r2SCAN meta-GGA gives a free-standing 1.22 nm thick (100) film of PtAl [P213] (10 atomic layers, both faces Al/Pt-terminated and cut 0.92 Å above the next Al/Pt layer, with 4.2 H atoms/nm² adsorbed in an ordered layer on the top face, 300 K, current along the less conductive in-plane <100> axis, by projection on atomic spheres) a proportion of the total ballistic conductance G_bal on the Al and Pt atoms of plane 6 from the top of 7.9 %, a proportion of the total ballistic conductance G_bal on the Al and Pt atoms of plane 7 from the top of 9.0 %, a proportion of the total ballistic conductance G_bal on the Al and Pt atoms of plane 8 from the top of 7.9 %, a proportion of the total ballistic conductance G_bal on the Al and Pt atoms of plane 9 from the top of 12.2 % and a proportion of the total ballistic conductance G_bal on the Al and Pt atoms of plane 10 from the top of 12.1 %.